Simulation summary

Task: estimate the r²SCAN result for U3AlCs2O12 (space group #166).
Answer: plasma frequency 1.22 eV, Fermi velocity vF (rms) 1.54 ×10⁵ m/s, product of resistivity and mean free path 57.2 ×10⁻¹⁶ Ω m², minimum plasma energy ħω_p 0.94 eV, Drude plasma energy (maximum over directions) 1.64 eV and ρλ product along the best axis 35.7 ×10⁻¹⁶ Ω m²

Q: What does r²SCAN give for Nb6WPt (space group I4/mmm)?
A: The bandgap calculated with spin–orbit coupling (SOC) is 0.00 eV.

Task: estimate the r²SCAN result for CuPt2Ge4 (space group #166).
Answer: interband contribution to ε2 at 0.5 eV 76, interband contribution to ε2 at 0.75 eV 52, interband contribution to ε2 at 1 eV 44, interband contribution to ε2 at 1.25 eV 42, interband contribution to ε2 at 1.5 eV 28 and interband contribution to ε2 at 2 eV 16

Task: estimate the r²SCAN+rVV10 result for C14H9Cl3N2OS (space group #2).
Answer: energy spacing of the two uppermost valence bands 0.00 eV

Q: What does r²SCAN give for AlGaCu2 (space group #59)?
A: The plasma frequency is 5.75 eV, the Fermi velocity vF (rms) is 10.1 ×10⁵ m/s, the product of resistivity and mean free path is 16.1 ×10⁻¹⁶ Ω m², the minimum plasma energy ħω_p is 5.11 eV, the Drude plasma energy (maximum over directions) is 6.73 eV and the ρλ product along the best axis is 11.9 ×10⁻¹⁶ Ω m².

Task: estimate the r²SCAN+rVV10 result for C8H24Ge2InP (space group P-1).
Answer: formation energy per atom -0.1 eV per atom

Q: What does r²SCAN+rVV10 give for the 121Sb Mössbauer spectrum of Sb3Te (space group Cmcm)?
A: The average Mössbauer isomer shift (IS) referenced to InSb is -3.12 mm/s.

Task: estimate the r²SCAN+rVV10 result for TaCr2Hg2S6 (space group #12).
Answer: computed band-gap energy 0.0 eV

Task: estimate the r²SCAN+rVV10 shifted to the HSE06 gap result for C10H4Cl5NO2S (space group #2).
Answer: refractive index for 589 nm light polarised at an angle of 46° to the b-axis 1.78, 589 nm refractive index along an indicatrix axis inclined at 33° to a 1.88 and refractive index at 589 nm at 21° to the c axis 2.15

Q: What does r²SCAN give for AlFe2Ge (space group #225)?
A: The DOS at EF is 0.56 per eV per atom.

Q: What does r²SCAN give for Sc2PdCuAl4 (space group Amm2)?
A: The elastic stiffness C11 is 156 GPa, the elastic stiffness C12 is 97.8 GPa, the elastic stiffness C13 is 62.6 GPa, the elastic stiffness C22 is 204 GPa, the elastic stiffness C23 is 49.6 GPa and the elastic stiffness C33 is 212 GPa.

Task: estimate the r²SCAN+rVV10 result for MgPo (space group F-43m).
Answer: average electron effective mass 0.12 m_e

Q: What does r²SCAN give for beta-ZnC2O4?
A: The B/G ratio is 1.56, the longitudinal sound velocity is 5.39 km/s, the vt is 3.17 km/s, the average sound velocity is 3.51 km/s, the θD is 479 K and the κph,min is 1.4 W/mK.

Task: estimate the r²SCAN result for TiCu6GeSe8 (space group #216).
Answer: interband contribution to ε2 at 0.5 eV 22, interband contribution to ε2 at 0.75 eV 13, interband contribution to ε2 at 1 eV 3.5, interband contribution to ε2 at 1.25 eV 3.2, interband contribution to ε2 at 1.5 eV 6.0 and interband contribution to ε2 at 2 eV 5.8

Task: estimate the r²SCAN+rVV10 result for C8H26Br6O4S4Te (space group P-1).
Answer: B0 11 GPa

Q: What does r²SCAN give for Ca4Hg3Cd (space group R-3m)?
A: The Ca 3d PDOS at EF (states/eV/Ca atom) is 0.57, the Hg 5d PDOS at EF (states/eV/Hg atom) is 0.013 and the Cd 4d PDOS at EF (states/eV/Cd atom) is 0.006.